Simulation summary

rock-salt rubidium fluoride (Fm-3m), conduction-band electrons by HSE06 + SOC -> Seebeck coefficient at room temperature and a carrier concentration of 1e+18 cm⁻³ -398 uV/K, Seebeck coefficient at room temperature and a carrier concentration of 1e+19 cm⁻³ -208 uV/K, Seebeck coefficient at room temperature and a carrier concentration of 1e+20 cm⁻³ -65 uV/K
lanthanum disilicate (P1), conduction-band electrons by r2SCAN + SOC (remark: The electrons are so heavy that they may hop rather than move in bands, which the calculation assumes) -> Seebeck coefficient at room temperature and a carrier concentration of 1e+18 cm⁻³ -712 uV/K, Seebeck coefficient at room temperature and a carrier concentration of 1e+19 cm⁻³ -514 uV/K, Seebeck coefficient at room temperature and a carrier concentration of 1e+20 cm⁻³ -316 uV/K, Seebeck coefficient at room temperature and a carrier concentration of 1e+21 cm⁻³ -117 uV/K